{"formula": "low-density amorphous InGaZnO4 (5.24 g/cm³)", "case": "O atom (bonded to 1 Ga and 2 Zn; 3.34 Å from the defect) at an O vacancy holding two H (charge +2; as one H on metal and a hydroxyl; the missing O was bonded to 2 Ga and 2 Zn; nearest metals Ga at 1.8 Å, Ga at 1.9 Å, Zn at 2.6 Å, Zn at 3.4 Å and Zn at 3.6 Å)", "xc": "HSE06 on r2SCAN geometries", "remark": "such values missed their lab check; a learned potential made the glass; includes a lasting rearrangement of the glass", "C_Q (e²qQ/h) of ¹⁷O [MHz]": -3.46}
{"formula": "amorphous In-Ga-Zn oxide (In:Ga:Zn = 2:1:1)", "case": "O atom (bonded to 2 In and 1 Ga; 3.50 Å from the defect) at an O vacancy (charge 0; the missing O was bonded to 3 In and 1 Zn; nearest metals Zn at 1.7 Å, In at 1.8 Å, In at 2.2 Å, In at 2.6 Å and Zn at 3.5 Å)", "xc": "LAK on r2SCAN geometries", "remark": "such values missed their lab check; a learned potential made the glass", "C_Q (e²qQ/h) of ¹⁷O [MHz]": 4.31}
{"formula": "a-In-Zn-O (cation ratio In:Zn = 1:3)", "case": "O atom (bonded to 1 In and 3 Zn; 3.97 Å from the defect) at interstitial H (charge -1; as H on metal; nearest metals Zn at 1.7 Å, Zn at 1.8 Å, Zn at 2.5 Å, Zn at 2.6 Å and Zn at 3.0 Å)", "xc": "HSE06 on r2SCAN geometries", "remark": "such values missed their lab check; a learned potential made the glass; usually not the lowest form at this charge; includes a lasting rearrangement of the glass", "C_Q (e²qQ/h) of ¹⁷O [MHz]": -2.84}
{"formula": "amorphous multicomponent oxide with In, Ga and Zn cations in a mole ratio of 3:1:2", "case": "O atom (bonded to 3 In and 1 Zn at 2.00 to 2.24 Å), defect-free, quenched sample 4", "xc": "LAK on r2SCAN geometries", "remark": "such values missed their lab check; a learned potential made the glass; the sign means little, as η is near 1", "C_Q (e²qQ/h) of ¹⁷O [MHz]": -2.47}
{"formula": "a-In-Zn-O (cation ratio In:Zn = 2:1)", "case": "O atom (bonded to 4 In; 2.82 Å from the defect) at an O vacancy holding one H (charge -1; as H on metal; the missing O was bonded to 3 In; nearest metals In at 1.5 Å, In at 2.1 Å, In at 2.4 Å, Zn at 2.4 Å and In at 3.6 Å)", "xc": "LAK on r2SCAN geometries", "remark": "such values missed their lab check; a learned potential made the glass; it may ionize in a larger cell; metals trap two of the electrons, and in HSE06 such forms are almost never as stable as charge +1; includes a lasting rearrangement of the glass", "C_Q (e²qQ/h) of ¹⁷O [MHz]": 1.82}
{"formula": "amorphous multicomponent oxide with In, Ga and Zn cations in a mole ratio of 3:1:1", "case": "O atom (bonded to 2 In and 2 Ga at 1.93 to 2.30 Å), defect-free, quenched sample 3", "xc": "LAK on r2SCAN geometries", "remark": "such values missed their lab check; a learned potential made the glass", "C_Q (e²qQ/h) of ¹⁷O [MHz]": -2.05}
{"formula": "amorphous multicomponent oxide with In, Ga and Zn cations in a mole ratio of 2:2:1", "case": "O atom (bonded to 1 In, 2 Ga and 1 Zn at 1.88 to 2.55 Å), defect-free, quenched sample 7", "xc": "r²SCAN", "remark": "such values missed their lab check; a learned potential made the glass", "C_Q (e²qQ/h) of ¹⁷O [MHz]": 2.94, "electric field gradient asymmetry parameter": 0.41}
{"formula": "amorphous multicomponent oxide with In, Ga and Zn cations in a mole ratio of 1:2:1", "case": "O atom (bonded to 2 Ga and 1 Zn; 3.49 Å from the defect) at an O vacancy holding one H (charge -1; as H on metal; the missing O was bonded to 1 Ga and 3 Zn; nearest metals Zn at 1.7 Å, Zn at 1.8 Å, Zn at 2.3 Å, Ga at 2.8 Å and In at 3.5 Å)", "xc": "r²SCAN", "remark": "such values missed their lab check; a learned potential made the glass; metals trap two of the electrons, and in HSE06 such forms are almost never as stable as charge +1", "C_Q (e²qQ/h) of ¹⁷O [MHz]": 5.41, "electric field gradient asymmetry parameter": 0.69}
{"formula": "amorphous In2O3 (a-In2O3)", "case": "O atom (bonded to 4 In; 3.74 Å from the defect) at interstitial H (charge +1; as a hydroxyl; nearest metals In at 2.6 Å, In at 2.6 Å, In at 2.8 Å, In at 2.8 Å and In at 3.5 Å)", "xc": "HSE06 on r2SCAN geometries", "remark": "such values missed their lab check; a learned potential made the glass", "C_Q (e²qQ/h) of ¹⁷O [MHz]": -3.16}
{"formula": "amorphous multicomponent oxide with In, Ga and Zn cations in a mole ratio of 4:2:3", "case": "O atom (bonded to 1 In, 1 Ga and 1 Zn at 1.89 to 2.08 Å), defect-free, quenched sample 1", "xc": "LAK on r2SCAN geometries", "remark": "such values missed their lab check; a learned potential made the glass", "C_Q (e²qQ/h) of ¹⁷O [MHz]": -1.99}
{"formula": "amorphous multicomponent oxide with In, Ga and Zn cations in a mole ratio of 3:2:1", "case": "O atom (bonded to 2 In, 1 Ga and 1 Zn; 2.64 Å from the defect) at an O vacancy holding one H (charge +1; as H on metal; the missing O was bonded to 2 In and 1 Zn; nearest metals In at 1.9 Å, Zn at 2.3 Å, In at 2.6 Å, Ga at 2.9 Å and Ga at 3.3 Å)", "xc": "LAK on r2SCAN geometries", "remark": "such values missed their lab check; a learned potential made the glass; includes a lasting rearrangement of the glass", "C_Q (e²qQ/h) of ¹⁷O [MHz]": -3.51}
{"formula": "a-In-Zn-O (cation ratio In:Zn = 1:1)", "case": "O atom (bonded to 2 In and 3 Zn at 1.96 to 2.45 Å), defect-free, quenched sample 1", "xc": "r²SCAN", "remark": "such values missed their lab check; a learned potential made the glass", "C_Q (e²qQ/h) of ¹⁷O [MHz]": 1.30, "electric field gradient asymmetry parameter": 0.42}